Calculated properties

When Ru2GaP (space group P4/mmm) is calculated with GGA-PBEsol (remark: without LO-TO splitting), the highest phonon wavenumber at q = 0 (without LO–TO splitting) is 396 cm^-1.